Computed values

At the RPBE level, Al at a Σ = 19 (116)[1-10] symmetric tilt GB in body-centred cubic Mo (solute concentration at the boundary of 1 atom/0.61 nm²) (remark: the same calculation in r2SCAN missed its lab check) shows a segregation energy from a substitutional site in bulk Mo (negative if bound) (most stable site) of -0.58 eV.

At the DFT-r2SCAN level, Ti at the coincidence interface of Mo(110) with N-terminated wurtzite AlN(000-1) (one solute atom per 0.84 nm², matched at 6:5 surface cells, rotated by 19.5°, AlN strained by 1.4% and -0.6%) (remark: not checked against measurements; an idealized interface, with no sites tried inside the AlN) shows a segregation energy from a substitutional site in bulk Mo (negative if bound) (most stable site) of -0.62 eV.

At the DFT-r2SCAN level, Cu at the coincidence interface of Mo(110) with Ru(0001) (substituting on the most compressed Mo site, one solute atom per 1.05 nm², matched at 15:16 surface cells, rotated by 24.7°, Ru strained by 3% and 0.9%) (remark: not checked against measurements; an idealized interface, with no sites tried inside the Ru) shows a segregation energy from a substitutional site in bulk Mo (negative if bound) of -0.24 eV.

At the DFT-r2SCAN level, Ti at the coincidence interface of Mo(001) with TiN(001) (substituting on the most compressed Mo site, one solute atom per 0.79 nm², matched at 8:9 surface cells, rotated by 45°, TiN strained by -0.7% and -0.7%) (remark: not checked against measurements; an idealized interface, with no sites tried inside the TiN) shows a segregation energy from a substitutional site in bulk Mo (negative if bound) of 0.14 eV.

At the DFT-r2SCAN level, Mg at the Mo(110)/α-Al2O3(0001) coincidence interface with Al-terminated α-Al2O3 (area per solute 0.77 nm², supercell with 11:4 surface cells, rotation angle 7.1°, in-plane strains in Al2O3 of 2.4% and -3.9%) (remark: not checked against measurements; an idealized interface, with no sites tried inside the Al2O3; the cell's two interfaces act on each other across the thin layer) shows a segregation energy from a substitutional site in bulk Mo (negative if bound) (most stable site) of -2.28 eV.